With LAK on r2SCAN geometries, we obtain for an O atom (bonded to 2 Ga and 1 Zn; to 3 Ga and 1 Zn without the defect; 2.76 Å from the defect) at interstitial H (charge -1; as H on metal; nearest metals Ga at 1.6 Å, In at 2.7 Å, Ga at 2.7 Å, Ga at 2.9 Å and Zn at 2.9 Å) in amorphous InGaZnO4 of low density (5.24 g/cm³) (remark: such values missed their lab check; a learned potential made the glass; usually not the lowest form at this charge; the sign means little, as η is near 1) a ¹⁷O quadrupolar coupling constant C_Q of -3.28 MHz.